Simulation summary

Calculations on an In atom (bonded to 5 O; to 6 O without the defect; 2.47 Å from the defect) at interstitial H (charge +1; as a hydroxyl; nearest metals In at 2.5 Å, In at 2.6 Å, Zn at 2.7 Å, In at 2.8 Å and Zn at 2.8 Å) in amorphous indium gallium zinc oxide with an atomic ratio of In:Ga:Zn = 1:1:2 with HSE06 on r2SCAN geometries (remark: such values missed their lab check, which had only other elements; a learned potential made the glass; the sign means little, as η is near 1) yield a quadrupole coupling C_Q of ¹¹⁵In of -353 MHz.